Calculated properties

DFT (PBEsol) run on aluminum titanium vanadium nitride AlTi2V2N3 [P63/mmc, no. 194] finished: density ρ = 5.29 g/cm³, formation energy with respect to competing phases = 8 meV atom⁻¹, N(E_F) = 0.55 per eV per atom
r2SCAN+U run on Fe2GeO5 [P-1, no. 2] finished: calculated minimum vertical gap between the valence and conduction bands = 2.23 eV, calculated fundamental gap including spin–orbit effects = 1.99 eV
hybrid DFT (HSE06) run on cesium cadmium sulfide Cs2Cd2S3 [C2/m, no. 12] finished: V/N = 32.2 Å3/atom
DFT (r2SCAN) run on rhodium germanide Rh7Ge [Cmmm, no. 65] finished: rigidity modulus = 107 GPa, tensile modulus = 284 GPa